Calculated properties

Crystal; Space group; System; Theory; Remark; Result
Nb3Te4; P63/m; Mg substituting for Nb, 1 in 18; DFT (PBEsol); -; electronic DOS in a window of about ±0.4 eV centered on the Fermi energy 0.436 states/eV per atom
hexagonal ZrO; P-62m; Sc substituting for Zr (6-fold site), 5.56% Sc; r2SCAN meta-GGA; -; "lattice constant a 5.302 angstrom; c lattice constant 3.159 angstrom; average bond length at the dopant site (6 nearest neighbors) 2.245 angstrom; ΔV_atom/V_atom -0.401 %"
HfCo6Zn5; -; (010)-oriented film, approx. thickness: 12 Å, orientation: {110} (parent cubic basis), substitution: In for outermost Zn; DFT (PBEsol); -; "mean nearest-neighbour (NN) spacing 2.470 angstrom; geometric thickness (center to center of the outermost atoms) 11.44 angstrom; nearest-neighbor distance between a substituted site and the rest of the film 2.536 angstrom"
LaCu3Ga4; P4/mmm; neutral Cu-on-Ga antisite (Cu_Ga), 32-atom cell, μ_i = μ_i(pure element); r2SCAN-L; doubtful: it includes the strain energy of another functional's geometry; energy of formation 0.6 eV